{"formula": "monoclinic zirconium dioxide", "sg": "P21/c, no. 14", "case": "defect pair of a niobium-for-zirconium substitution and fluorine at an interstitial site, charge -1, spin 1/2, about C1 symmetry, nucleus: O with 3 Zr at 2.16 to 2.26 Å and 1 Nb at 2.19 Å, 2.19 Å from the atom with the most spin", "xc": "r2SCAN on HSE06 geometries", "oxygen-17 quadrupole coupling constant (QCC) [MHz]": -0.81, "site spin magnetisation (Voronoi-cell integration) [electrons]": 0.035}
{"formula": "HfSiO4", "sg": "I41/amd", "case": "Ti on Hf's site next to interstitial H, charge 0, spin 1/2, about C1 symmetry, nucleus: O with 1 Si at 1.62 Å, 1 Ti at 2.14 Å and 1 Hf at 2.23 Å, 2.14 Å from the atom with the most spin", "xc": "HSE", "remark": "the sign means little, as η is near 1", "oxygen-17 quadrupole coupling constant (QCC) [MHz]": 2.87, "EFG asymmetry parameter η": 0.97}